Ag–GaP(110) interface / PBE / electron barrier height: 1.67 eV / base-10 logarithm of the density of mid-gap states: 14.40 per eV and cm² / separation work: 1.24 J m-2 / Schottky pinning parameter S: 0.042; vs measured: Ag on GaP: Schottky barrier for electrons = 1.2 eV (300 K, n-type; average where reported values spread)
Ti electrode on GaP(110) with a spacer of AlP 3 planes thick / r2SCAN / electron barrier height: 1.61 eV
BaRuO3 on BO2-ended BaZrO3 at −2% strain, with Ca in its skin / LDA / electron barrier height: 1.74 eV
Pt electrode on GaP(110) with a spacer of AlP 2 planes thick / r2SCAN / electron barrier height: 1.48 eV
Ag electrode on GaP(110) with a spacer of ZnSe 3 planes thick / r2SCAN / electron barrier height: 1.49 eV
Ir on As on Si(110) / PBE / electron barrier height: 0.648 eV / base-10 logarithm of the density of mid-gap states: 14.40 per eV and cm² / separation work: 1.39 J m-2
Rh/3-layer ZnS/Si(110) heterostructure / PBE / electron barrier height: 0.943 eV / base-10 logarithm of the density of mid-gap states: 12.80 per eV and cm² / separation work: 1.04 J m-2
platinum contact on hydrogen-passivated GaP(110) / PBE / electron barrier height: 1.36 eV / separation work: 2.15 J m-2 / Schottky pinning parameter S: 0.57